Computed values

Q: What does r²SCAN+SOC give for TiAg2Cl6 in R-3?
A: The computed smallest valence-to-conduction band gap at the same k-point is 1.734 eV.

Q: What does PET-OMAD-S (machine-learned potential) give for AgPdSc2 in Fm-3m?
A: The G_VRH is 34.79 GPa, the Young's modulus (Voigt–Reuss–Hill average) is 93.62 GPa, the elastic stiffness c11 is 130.3 GPa, the elastic stiffness c12 is 86.44 GPa, the elastic stiffness c44 is 47.42 GPa and the ν (Hill average) is 0.346.

Task: estimate the PBEsol+U result for AuCuDy2 in Fm-3m.
Answer: computed band-gap energy 0.0 eV

Q: What does r²SCAN give for Ga3Bi3Te4Se2 in P-1?
A: The ΔE_f is -0.2 eV per atom.